DFT results

Calculations on a neutral missing Cs atom (site 2 of 2) in ordered Cs0.75K0.25Cl (Cmmm, orthorhombic) (32 atoms/cell) with LDA yield a total spin magnetic moment of the cell of 0.951 μ_B and a highest spin moment of any atom of 0.119 μ_B.

With vdW-DF-C09, we obtain for a Ge atom occupying a Ga lattice site (site 2 of 2) in Sc5Ga3 (C2/m, monoclinic) (1 of 12 replaced) (remark: doubtful: it includes the strain energy of another functional's geometry) a ΔE_sub of -1.0 eV.

With r2SCAN, we obtain for CsRb3Gd4Se8 (R-3m, rhombohedral) an elastic modulus C33 of 67.01 GPa, an elastic modulus C44 of 23.04 GPa, a highest zone-center phonon frequency of the computed cell of 169.9 cm⁻¹, a highest spin moment of any atom of 7.024 μ_B, an E_mix (ref. RbGdSe2 and CsGdSe2, both R-3m) of 4.853 meV atom⁻¹ and a Hill-averaged Poisson ratio of 0.247.

With rev-vdW-DF2, we obtain for Zr4Ni3PdBi4 (Fmm2, orthorhombic) (remark: doubtful: the cell and its end members may not have kept one structure) an E_mix (ref. ZrNiBi and ZrPdBi, both Pmma) of 13.54 meV atom⁻¹.

Calculations on the (010) surface of MgLa2PtO6 (P21/c) (8.5 Å film) with r2SCAN yield a γ_surf of 1.6 J/m2.

With r2SCAN, we obtain for a Mn atom occupying a Pt lattice site in PtPdCuSn (I-4m2, tetragonal) (1 of 8 replaced) a ΔE_sub of 0.7 eV.

Calculations on alamosite (PbSiO3) with DD-RSH-CAM yield a calculated maximum bandgap in the neighbourhood of the Fermi energy of 5.225 eV and a calculated ε(lowest unoccupied) − ε(highest occupied) of 5.225 eV.

Calculations on AsPN2F4 (Cm, monoclinic) with LDA yield a ΔE_f of -1.5 eV atom⁻¹.

Calculations on InGeTe3 (P-31m, trigonal) with r²SCAN+D3(BJ)-ATM (remark: doubtful) yield a harmonic mean of the directional hole effective masses of 0.300 m_e.

With r²SCAN+rVV10, we obtain for SnGeSe3 (P21/c) a m_e* of 0.56 m_e.

With OFR2, we obtain for Hf2WTiC4 (R3m, rhombohedral) (remark: doubtful: it includes the strain energy of another functional's geometry) a ΔE_f of -0.8 eV atom⁻¹.

With HSE06, we obtain for the (110) face of tetragonal CeC2 (t_film = 10.5 Å) a calculated energy gap of 0.0 eV. Measurements on bulk CeC2 (CaC2 type, I4/mmm) find a band gap of 0 eV (metallic, no gap).

With PBEsol, we obtain for an Au atom occupying a Co lattice site in CoNi3Al4 (P4/mmm, tetragonal) (1 of 8 replaced) a ΔE_sub of 1.1 eV.

With TASK, we obtain for Cs2TlCl5 (I4mm, tetragonal) a calculated energy gap of 3.3 eV.

Calculations on Al6NP4As (Pm, monoclinic) with SG4 yield a calculated ε(lowest unoccupied) − ε(highest occupied) of 0.088 eV.

Calculations on the (100) face of Tl2CdGeS4 (I-42m, tetragonal) (t_film = 11.5 Å) with LDA yield a calculated E_g^dir of 0.991 eV.

Calculations on the (111) face of Mg6Si2N (Fm-3m, cubic) (t_film = 4.9 Å) with HSE06 yield a calculated energy gap of 0.0 eV.

Calculations on K2Na3LiNi2O4 (C222, orthorhombic) with PBEsol yield a ΔE_f of -1.1 eV atom⁻¹.

Calculations on Zr2BN (Cmcm, orthorhombic) with BEEF-vdW yield an average DOS within approximately ±0.2 eV of the Fermi level of 0.297 states/eV per atom.

With LDA, we obtain for neutral interstitial N in Ag4Cu (C2/m, monoclinic) (supercell of 30 atoms, under copper-rich conditions) (remark: doubtful: it includes the strain energy of another functional's geometry) an E_f of 1.1 eV.

With r2SCAN, we obtain for a neutral Cu-on-Ti antisite defect in TiNi2CuAl2 (Amm2, orthorhombic) (24 atoms/cell) an average DOS within approximately ±0.4 eV of the Fermi level of 0.573 states/eV per atom.

Calculations on a neutral missing Pd atom in RuPt4Pd (P4/mmm, tetragonal) (54 atoms per supercell, pure elements as reference) with PBEsol yield an E_f of 1.3 eV.

With BEEF-vdW, we obtain for the (001) face of Zr2RhNi6 (C2/m, monoclinic) (t_film = 12.0 Å) an average DOS within approximately ±0.2 eV of the Fermi level of 1.218 states/eV per atom.

With r2SCAN, we obtain for Y2Pd2Au (P4/mbm, tetragonal) a ΔE_f of -0.9 eV atom⁻¹.